monoclinic strontium magnesium tin nitride SrMg$_{3}$SnN$_{4}$ [Cm, No. 8], neutral nitrogen monovacancy (V$_{N}$) (site 3 of 4), 27-atom supercell, referenced to the pure elements / SevenNet-0 (machine-learned potential) / formation energy E$_{f}$: 2.7 eV